Calculated properties

| Formula | Space group | System | Method | Remark | Result |
|---|---|---|---|---|---|
| RbKSb2S4 | C2 | - | DFT-PBEsol | without LO-TO splitting | top zone-centre optical mode 327 cm⁻¹ |
| Nb4Mo3Pt | Pmmm | +1.5% biaxial strain in the (001) plane | MACE-MPA-0 (machine-learned potential) | - | strain energy 7.841 meV per atom; average of the two in-plane principal stresses (tension taken as positive) 4.802 GPa |
| CuBiTiS<sub>4</sub> | Imma, orthorhombic | on the lattice of CuBiHfS4 | DFT-r2SCAN | doubtful: the gap is so narrow that the bands may be crossed or inverted | calculated bandgap energy 0.08 eV |
| BaCa3Se4 | Pm-3m | - | DFT-r2SCAN | - | ΔE<sub>f</sub> -2.24 eV/atom |